Computed values

| Crystal | Symmetry | Theory | Result | expt. |
|---|---|---|---|---|
| CsRbPtHg | F-43m | r²SCAN | mass per unit volume 7.22 g/cm3; cohesive energy 1.93 eV atom⁻¹ | - |
| LaRh2Sb2 | No. 129 | r²SCAN | mass per unit volume 8.97 g/cm3; cohesive energy 4.93 eV atom⁻¹; N(E_F) 0.58 per eV per atom | - |
| LaEuO2Se | No. 107 | r²SCAN | mass per unit volume 6.68 g/cm3; decomposition energy (negative if stable) 32 meV/atom; cohesive energy 5.92 eV atom⁻¹; N(E_F) 0.62 per eV per atom | - |
| Zn2ICl | P3m1 | r2SCAN+rVV10 | mass per unit volume 4.48 g/cm3; decomposition energy (negative if stable) 164 meV/atom; cohesive energy 2.16 eV atom⁻¹ | - |
| Sr(OCN)2 | No. 43 | r²SCAN | mass per unit volume 2.81 g/cm3; decomposition energy (negative if stable) 108 meV/atom; cohesive energy 5.87 eV atom⁻¹ | - |
| FeSbO4 (ferric antimonate) | No. 88 | r2SCAN+U | mass per unit volume 6.01 g/cm3; decomposition energy (negative if stable) -80 meV/atom | FeSbO4 (rutile, P42/mnm): density 6 g/cm³ (powder) |
| BaRh2P2 | No. 139 | GGA-PBE | mass per unit volume 6.72 g/cm3; decomposition energy (negative if stable) -99 meV/atom; cohesive energy 5.05 eV atom⁻¹; N(E_F) 0.69 per eV per atom | - |
| Pa3Ge7Si2 | No. 123 | r²SCAN | mass per unit volume 9.25 g/cm3; decomposition energy (negative if stable) 14 meV/atom; cohesive energy 5.03 eV atom⁻¹; N(E_F) 0.59 per eV per atom | - |
| TlFeMoF6 | No. 119 | r2SCAN+U | mass per unit volume 5.45 g/cm3; decomposition energy (negative if stable) 20 meV/atom | - |
| Na3MgNbO5 | No. 13 | r²SCAN | mass per unit volume 3.90 g/cm3; decomposition energy (negative if stable) 30 meV/atom; cohesive energy 5.07 eV atom⁻¹ | - |
| Y8Ge3I8 | No. 10 | r2SCAN+rVV10 | mass per unit volume 5.11 g/cm3; cohesive energy 4.44 eV atom⁻¹; N(E_F) 0.392 per eV per atom | - |
| Ca2MoCl6 | No. 25 | r2SCAN+rVV10 | mass per unit volume 2.87 g/cm3; decomposition energy (negative if stable) 119 meV/atom; cohesive energy 4.19 eV atom⁻¹ | - |